Task: estimate the PBEsol (partly with r²SCAN force constants) + T-matrix and Boltzmann transport result for Ti on Ge's site in diamond-cubic Ge [Fd-3m] (neutral) (remark: the same calculation in r2SCAN missed its lab check; from a small supercell, whose images affect the defect strongly; the host's gap nearly or wholly closes in this functional).
Answer: lattice contribution to the thermal conductivity at 300 K with 1 × 10¹⁷ defects per cm³ 49.8 W/(m K), κ$_{lat}$(300 K) at a defect concentration of 1×10¹⁸ cm⁻³ 48.6 W/(m K), κ$_{ph}$ (T = 300 K, n$_{def}$ = 1 × 10¹⁹ cm⁻³) 41.7 W/(m K), κ$_L$ at 300 K with 1 × 10²⁰ defects/cm³ 25.4 W/(m K) and κ$_{ph}$ (T = 300 K, n$_{def}$ = 1 × 10²¹ cm⁻³) 10.3 W/(m K)

Q: What does rev-vdW-DF2 give for the reaction CH$_2$C(CH)O* + O* → CHC(CH)O* + OH* on the Ru(10$\bar{1}$5) surface?
A: The C-H bond length in the transition state (breaking bond) is 1.45 Å, the transition-state H–O distance for the bond being formed is 1.36 Å, the TS imaginary mode frequency with a frozen slab (absolute value) is 1665 cm-1, the net Bader charge on the adsorbate in the activated complex is -1.66 e and the E$_{ZPE}$(TS) − E$_{ZPE}$(IS) is -0.12 eV.

Q: What does r²SCAN+rVV10 give for a surface Co atom (bonded to 2 H and 9 Co; 0.1 Å above the adsorbate-free surface's top heavy atom) beside reacted CoCp2 (split into C10H8Co (on Co) and 2 × H (on Co)) on clean Co(0001) (areal coverage of 1.19 per square nanometer) (remark: other products may be lower)?
A: The min. Co-H bond distance is 1.73 Å, the longest Co-H bond distance is 1.75 Å, the smallest bonded Co–Co distance is 2.45 Å and the longest Co–Co bond length is 2.47 Å.

Q: What does B3LYP-D4/C-PCM with no outer waters give for aqueous [NiCl2(OH)(H2O)3]⁻ (octahedral, triplet)?
A: The oxygen–hydrogen bond length for the most positive hydrogen is 0.971 Å, the zero-point energy is 229.7 kJ/mol and the coordination number of Ni is 6.

Task: estimate the LAK + Boltzmann transport with a constant mean free path result for CaPb$_3$ [Pm$\bar{3}$m] (r2SCAN-optimized geometry) (remark: the same calculation in r2SCAN missed its lab check; the lattice has imaginary phonons at 295 K in one or more functionals).
Answer: single-band carrier concentration at 295 K from the absolute value of the mean R$_H$ 0.248 ×10²² cm⁻³ and Hall mobility per nm of mean free path at 295 K 10.4 cm²/Vs

Q: What does r2SCAN meta-GGA give for H interstitial in amorphous InGaZnO$_4$ (total charge -1, r(H–Zn)₁ = 1.58 Å, r(H–Zn)₂ = 1.74 Å, r(H···O) = 2.48 Å to the nearest O) (remark: a learned potential made the glass; this method's wavenumbers just missed their lab check)?
A: The harmonic ν$_{max}$ of H is 1821 cm-1 and the QTAIM charge of H is -0.41 e.

Task: estimate the r2SCAN meta-GGA result for an In atom (bonded to 5 O; 3.48 Å from the defect) at an O vacancy (charge +2; the missing O was bonded to 3 In; nearest metals In at 2.2 Å, In at 2.5 Å, Ga at 2.7 Å, Zn at 2.7 Å and Zn at 2.8 Å) in amorphous In-Ga-Zn oxide (In:Ga:Zn = 2:1:1) (remark: such values missed their lab check, which had only other elements; a learned potential made the glass; includes a lasting rearrangement of the glass).
Answer: C_Q(¹¹⁵In) -61 MHz and EFG tensor asymmetry 0.36

Q: What does RPBE-D3//r²SCAN+rVV10 give for adsorbed C$_2$H$_4$ on the Si$_{0.5}$Ge$_{0.5}$(100)-2×1 surface with singly H-terminated dimers (one H per dimer atom) (intact molecule, surface coverage 0.82 nm^-2) (remark: not checked against measurements; one random arrangement of the alloy; at best metastable, as a reacted form is lower in r2SCAN+rVV10)?
A: The adsorption energy E$_{ads}$ (negative = exothermic) is -0.19 eV.